Sc2VO5 (Pna21, orthorhombic) was studied in r²SCAN+U, where its nearest neighbours (V–O) equals 1.73 Å and its nearest neighbours (Sc–O) equals 2.02 Å.
Pd14PtBi (Amm2, orthorhombic) was studied in r²SCAN, where its nearest neighbours (Pd–Pd) equals 2.76 Å, its nearest neighbours (Pd–Bi) equals 2.78 Å and its nearest neighbours (Pd–Pt) equals 2.78 Å.
Within r²SCAN, Ca3Ti2O7 (Imm2, orthorhombic) is found to have a nearest neighbours (Ti–O) of 1.85 Å and a nearest neighbours (Ca–O) of 2.25 Å.
Within r²SCAN, Ba8PdSn2 (C2/m, monoclinic) is found to have a nearest neighbours (Ba–Pd) of 3.42 Å and a nearest neighbours (Ba–Sn) of 3.54 Å.